Compound & Symmetry & Functional & Magnetic moment [μB per atom] \\
\hline
orthorhombic Mg10Ba3Cs4P10 & Immm, no. 71 & LAK & 0.00 \\
WCrSi & Cmcm & r²SCAN & 0.00 \\
rhombohedral TcNiSb2O6 & R3, no. 146 & r²SCAN & 0.00 \\
monoclinic CrFeAgO5 & C2/c, no. 15 & r2SCAN+rVV10 & 0.00 \\
Ba2AuBi & Fm-3m & r2SCAN+rVV10 & 0.00 \\
orthorhombic CuMgAs & Pnma, no. 62 & HSEsol & 0.00 \\
hexagonal BeTiB & P63/mmc, no. 194 & r²SCAN & 0.00 \\
SiSe2 & Ibam & r²SCAN & 0.00 \\
tetragonal GaCo4Mn2P & P4/mmm, no. 123 & r²SCAN & 1.25 \\
Cs4ZnP2 & R-3m & GGA-PBE & 0.00 \\
monoclinic Si9Sb & P2/m, no. 10 & r2SCAN+rVV10 & 0.00 \\
orthorhombic CuLi5S3 & Imm2, no. 44 & r²SCAN & 0.00 \\
tetragonal ferric fluoride (FeF3) & P42/mnm, no. 136 & r2SCAN+U & 0.00 \\
orthorhombic potassium metaaluminate (KAlO2) & Pna21, no. 33 & GGA-PBE & 0.00 \\
triclinic CoLiBO3 & P-1, no. 2 & r²SCAN & 0.00 \\
rhombohedral indium trifluoride (InF3) & R-3c, no. 167 & GGA-PBE & 0.00 \\